Simulation summary

Ca7Al [Fm-3m] by DFT-r2SCAN => density 1.69 g cm⁻³, E_hull (compound itself excluded from the hull) 144 meV/atom, E_coh per atom 2.22 eV/atom, DOS at the Fermi level 0.96 per eV per atom
MgO (magnesium oxide) [No. 194] by DFT-r2SCAN => B0 164 GPa [experimental value: MgO (periclase, Fm-3m): bulk modulus 163 GPa]
Na2CeO3 [C2/m], (131) surface by DFT-r2SCAN => E_surf 0.6 J/m2
KXe34F [P-6m2], (10-13) surface by r2SCAN+rVV10 => E_surf 0.1 J/m2
Nb2TaO6 [No. 60] by DFT-r2SCAN (remark: the magnetic order is undecided) => net spin moment 0.1 μB per atom
W3Cl2F14 [P-1] by DD-RSH-CAM with spin-orbit coupling => calculated electronic band gap 3.5 eV
Cu2LiAsS4 [No. 82] by HSEsol => calculated electronic band gap 1.7 eV
IrNiZr [No. 194] by DFT-r2SCAN => ΔE for the lowest-energy site swap of two unlike atoms 1.20 eV
BiSn4Ga [No. 164] by DFT-r2SCAN => density 6.05 g cm⁻³, E_hull (compound itself excluded from the hull) 15 meV/atom, DOS at the Fermi level 0.04 per eV per atom
AuRbSe3 [No. 15] by r2SCAN+rVV10 => atomic volume 30 A^3/atom
SnCaF6 [No. 163] by r2SCAN+rVV10, averaged at 300 K => average hole effective mass 21.59 mₑ
MgCr2Pd5Pt4 [P4/mmm] by DFT-r2SCAN => atomic volume 15 A^3/atom
BiBeO(PO4) [P21/c], (10-1) surface by DFT-r2SCAN => E_surf 0.5 J/m2
ReLiO3 [No. 52] by DFT-r2SCAN => net spin moment 0.0 μB per atom
(12-38) Be3CoTi4 surface [No. 166] by DFT-r2SCAN => E_surf 2.5 J/m2
TaNb5C6 [C2/m] by DFT-r2SCAN => atomic volume 11 A^3/atom
Mn2Pd5Pb [C2/m] by DFT-r2SCAN => net spin moment 0.0 μB per atom
HgIn2S4 [Fd-3m], (110) surface by DFT-r2SCAN (remark: may be polar) => E_surf 0.5 J/m2
ZnMgSe2 [No. 31] by r2SCAN+rVV10 => B0 58 GPa
CuLi2SbS4 [No. 121] by DFT-r2SCAN => enthalpy of formation -0.8 eV/atom
hexagonal gallium(III) sulfide by DD-RSH-CAM with spin-orbit coupling => calculated electronic band gap 3.5 eV [experimental value: Ga2S3 (Cc): band gap 3.2 eV]
MgLi2Br4 [No. 139] by r2SCAN+rVV10 => rigidity modulus 20 GPa, Young's modulus E 49 GPa
Co5FeZr2B2 [No. 127], elements: metals by DFT-r2SCAN => ΔE for the lowest-energy site swap of two unlike atoms 1.03 eV
(11-20) SnNi2Co2Mn2Ge surface [No. 166] by DFT-r2SCAN => E_surf 1.6 J/m2